Simulation summary

alpha-Al2O3 [R-3c], interstitial N, net spin 1 μB at charge 0 and 0 μB at charge -1, in a metastable form at charge -1
functional: DD-r2SCAN
mass-weighted structural difference ΔQ = (Σ mi ΔR_i²)^½ between charge states 0 and -1: 1.62 amu^½ Å
peak atomic displacement for the 0/-1 charge-state pair: 0.22 Å

an O vacancy near the interface of amorphous SiO2 on β-Ga2O3(010), 0.8 Å into the β-Ga2O3 from interface 1, at a site bonded to 2 Ga + 1 Si
functional: HSE
remark: one site in one model; includes a wider rearrangement of the stack; this method missed its lab check; includes rebonding
mass-weighted atomic displacement on charge capture or emission, ΔQ (+2/0): 18.4 amu^½ Å